Simulation summary

At the TM level, HfTi2SiO8 in Imm2 (remark: doubtful: it includes the strain energy of another functional's geometry) shows an enthalpy of formation of -3.09 eV atom⁻¹.

According to rev-vdW-DF2, a 2D sheet of WReO6 in Amm2 (1L) has an enthalpy of formation of -1.84 eV atom⁻¹.

According to HSE06 hybrid DFT, Fr2Te3 in Cmc21 has an enthalpy of formation of -0.80 eV atom⁻¹.

According to HSE06 hybrid DFT, Ru5RhPt2 in P3m1 (remark: doubtful: it includes the strain energy of another functional's geometry) has an enthalpy of formation of 0.01 eV atom⁻¹.

At the HSE06 hybrid DFT level, ScPd2AgGa2 in P-3m1 (remark: doubtful: it includes the strain energy of another functional's geometry) shows an enthalpy of formation of -0.72 eV atom⁻¹.

According to PET-OMAD-S (machine-learned potential), HfTiBi in Pnma has an enthalpy of formation of -0.23 eV atom⁻¹.

At the r²SCAN+rVV10 level, NaAg3ZrSeS3 in R3m shows an enthalpy of formation of -0.87 eV atom⁻¹.

At the r2SCAN meta-GGA level, ZnHg2SSe2 in Cmc2_1 shows an enthalpy of formation of -0.48 eV atom⁻¹.

At the HSE06 hybrid DFT level, RuOsPO5 in C2/c (remark: doubtful: it includes the strain energy of another functional's geometry) shows an enthalpy of formation of -1.29 eV atom⁻¹.

At the DFT (PBEsol) level, AgCd2GaSe4 in I-42m shows an enthalpy of formation of -0.49 eV atom⁻¹.

According to BLYP, ZrTiGe in I4/mmm (remark: doubtful: it includes the strain energy of another functional's geometry) has an enthalpy of formation of -0.60 eV atom⁻¹.

At the revTPSS level, Pd2Au7 in P-31m (remark: doubtful: it includes the strain energy of another functional's geometry) shows an enthalpy of formation of -0.04 eV atom⁻¹.

At the DFT-LDA level, HfTe5 in Cm shows an enthalpy of formation of -0.41 eV atom⁻¹.

According to PET-OMat-S (machine-learned potential), ZnGa4Al5 in P2/m has an enthalpy of formation of 0.04 eV atom⁻¹.

According to DFT (PBEsol), Cr8Sn in I4/mmm has an enthalpy of formation of 0.14 eV atom⁻¹.

According to PET-OMat-S (machine-learned potential), tetragonal KN3 in I4/mcm has an enthalpy of formation of -0.24 eV atom⁻¹. Experiment gives KN3 (I4/mcm) a formation enthalpy of -0.33 kcal/mol, or -0.00358 eV/atom.

At the PET-OMat-S (machine-learned potential) level, NbNi4 in Imma shows an enthalpy of formation of -0.19 eV atom⁻¹.

According to BLYP, MgRhNiIn in F-43m (remark: doubtful: it includes the strain energy of another functional's geometry) has an enthalpy of formation of -0.32 eV atom⁻¹.

According to DFT (PBEsol), NaSr4B3N6 in Im-3m has an enthalpy of formation of -1.11 eV atom⁻¹.

According to optPBE-vdW, Mg8Ag6Sn in R-3 (remark: doubtful: it includes the strain energy of another functional's geometry) has an enthalpy of formation of -0.14 eV atom⁻¹.

According to OFR2, TiCuNi4 in R3m has an enthalpy of formation of -0.19 eV atom⁻¹.

According to rVV10, a 2D sheet of Hf2Zr2SnS10 in C2/m (1L) has an enthalpy of formation of -1.35 eV atom⁻¹.

According to MACE-MPA-0 (machine-learned potential), Zn3HgS2Se2 in C2 has an enthalpy of formation of -0.61 eV atom⁻¹.

At the DFT (PBEsol) level, LiCu2TaSeS3 in Cm shows an enthalpy of formation of -0.77 eV atom⁻¹.